We ran hybrid DFT (HSE06) on an As dangling bond (backed by three Ga) with added OH near the interface of HfO2 on GaAs(110) (1.1 Å into the GaAs from interface 2, the lower (110) face of GaAs against HfO2) (remark: one site in one model; shallow levels aren't counted; a lower structure may be missing; the passivant doesn't stay bonded at the defect; the defect moves or rebonds away from this site; its depth differs with its charge) and found that its most stable defect charge state with the Fermi energy at the valence-band maximum of GaAs is -1 e and its thermodynamically stable charge state at E_F = E_CBM in GaAs is -2 e.